GFN1-xTB (tight binding) predicts that SnGe2Si (space group Cm) (R3m order with 75% unlike pairs) has a relative energy vs. the Cm ordering with 62% heteroatomic pairs of 31.46 meV per atom.